DFT-r2SCAN predicts that Ta2ScMgN4 (P2/m) has an absorption of a small sphere in water (400 to 700 nm) of 37 μm²/μm³ and an absorption of a small sphere in water (700 to 1350 nm) of 5.8 μm²/μm³.